DFT results

LaPt3Al2 in P6/mmm, Sn substituting for Al, 1 in 12 | HSE | ΔE_sub: 1.40 eV
Nb3V3CoRh in R3, no. 146 | r²SCAN | formation energy: -0.16 eV atom⁻¹
MgY2F8 in C2/m, no. 12 | r²SCAN | V/N: 12.9 Å³/atom
BaMg2As2 in I4/mmm, no. 139 | HSE | calculated largest gap near EF: 1.161 eV | calculated E_LUMO − E_HOMO: 1.161 eV